DFT results

Formula & Case & Method & Remark & Segregation energy from the film center, negative if favorable [eV per Sc] \\
\hline
unsupported (110) slab of rutile TiO$_2$ (space group P42/mnm) containing 6 cation layers & 2×1 cell, bare, doped with 2 Sc for Ti and 1 O vacancy per 38 Å² cell, dopants in the second cation layer & r2SCAN+rVV10 & this method missed its lab check & -0.227 \\